Computed values

crystal  symmetry  case  functional  result
NaLiNb2O6  R3  +1.5% shear strain between [0001] and [11-20]  PBE  mean distance to the nearest neighbour 1.968 Å; shortest distance from Nb to its first shell of neighbours 1.887 Å; longest distance from Nb to its first shell of neighbours 2.142 Å
Ba2ZrSnO6  Fm-3m  on the lattice of Sr2ZrSnO6  PBEsol  mean distance to the nearest neighbour 2.214 Å; mean distance from the Ba site to its 12 nearest neighbours 2.897 Å
Nb6SiC2N3  Amm2  +1.6% uniaxial strain along [001], other dimensions held  r²SCAN  mean distance to the nearest neighbour 2.268 Å; shortest distance from C to its first shell of neighbours 2.232 Å; longest distance from C to its first shell of neighbours 2.294 Å
ScLaCrGa6  F-43m  on the lattice of SmLaCrGa6  PBE  mean distance to the nearest neighbour 2.682 Å; mean distance from the Sc site to its 12 nearest neighbours 3.190 Å
ZrMoN2  P-6m2  +1.5% biaxial strain in the (0001) plane, other dimensions held  PBEsol  mean distance to the nearest neighbour 2.210 Å; shortest distance from Mo to its first shell of neighbours 2.165 Å; longest distance from Mo to its first shell of neighbours 2.165 Å
SbSI  Pnma  +2% biaxial strain in the (001) plane, other dimensions held  PBE+D3(BJ)  mean distance to the nearest neighbour 2.707 Å; shortest distance from Sb to its first shell of neighbours 2.498 Å; longest distance from Sb to its first shell of neighbours 2.708 Å
MgHgCl4  -  sheet  PBE  mean distance to the nearest neighbour 2.573 Å; height between the outermost atoms 2.892 Å; lattice constant a 3.797 Å; lattice constant b 6.692 Å; mean distance from the Hg site to its 6 nearest neighbours 2.712 Å
CdCoBr4  -  ultrathin sheet, -1% biaxial strain in its plane  PBE  mean distance to the nearest neighbour 2.645 Å; height between the outermost atoms 3.076 Å; shortest distance from Cd to its first shell of neighbours 2.782 Å; longest distance from Cd to its first shell of neighbours 2.787 Å
Hf2TiS3Se3  Cm  +1.5% biaxial strain in the (001) plane, other dimensions held  r2SCAN+D3(BJ)  mean distance to the nearest neighbour 2.534 Å; shortest distance from Hf to its first shell of neighbours 2.535 Å; longest distance from Hf to its first shell of neighbours 2.668 Å
PtPd2NiSi4  Pm  +3% biaxial strain in the (001) plane, other dimensions held  PBEsol  mean distance to the nearest neighbour 2.402 Å; shortest distance from Ni to its first shell of neighbours 2.372 Å; longest distance from Ni to its first shell of neighbours 2.559 Å
Sc2Ge2Te5  P-3m1  +1.6% biaxial strain in the (0001) plane, other dimensions held  rev-vdW-DF2  mean distance to the nearest neighbour 2.937 Å; shortest distance from Sc to its first shell of neighbours 2.858 Å; longest distance from Sc to its first shell of neighbours 3.091 Å
CoPdNi2  Pmm2  +2.4% biaxial strain in the (010) plane, other dimensions held  PBEsol  mean distance to the nearest neighbour 2.507 Å; shortest distance from Ni to its first shell of neighbours 2.484 Å; longest distance from Ni to its first shell of neighbours 2.741 Å
delta3-MoN  -  +1% biaxial strain in the (0001) plane, other dimensions held  PBE  mean distance to the nearest neighbour 2.158 Å; shortest distance from Mo to its first shell of neighbours 2.145 Å; longest distance from Mo to its first shell of neighbours 2.242 Å
BAs  -  ultrathin sheet  PBEsol  mean distance to the nearest neighbour 1.941 Å; height between the outermost atoms 0.000 Å; lattice constant a 3.362 Å; mean distance from the As site to its 3 nearest neighbours 1.941 Å
ordered Ti0.5Hf0.5Si  Pmm2  on the lattice of TiTaSi2  PBEsol  mean distance to the nearest neighbour 2.584 Å; mean distance from the Hf site to its 12 nearest neighbours 2.790 Å
Ga3N2As  P63mc  on the lattice of Ga3N2P  PBEsol  mean distance to the nearest neighbour 2.002 Å; mean distance from the As site to its 4 nearest neighbours 2.316 Å